a single W adatom on Mo(110) with Ag in a quarter of its top layer was studied in r2SCAN+rVV10 (remark: the adatom is metastable, as it's lower once it enters or rearranges the surface; the added element's arrangement is assumed), where its shortest distance to an Mo atom at the most stable adsorption site equals 2.39 Å, its height above the topmost atom of the clean surface at the most stable adsorption site equals 1.32 Å, its Bader charge at the most stable site equals -0.10 e and its abs(m_s) of the adatom from Hirshfeld partitioning, lowest-energy adsorption site equals 0.00 Bohr magnetons.